formula	system	method	remark	activation barrier for ferroelectric switching [meV per formula unit]	ΔE(reversed − initial), same dopant site occupancy [meV per formula unit]	Psp (half the switching charge along c) [μC/cm2]
wurtzite-type Al₀.₆₇Sc₀.₃₃N doped with calcium on 8.33% of the cation sites and oxygen on 8.33% of the anion sites	stress-free, one quasi-random Al28Sc16Ca4N44O4 cell, uniform polarization reversal through the layered hexagonal structure	r²SCAN+rVV10	not checked against measurements	97.9	14.4	99.0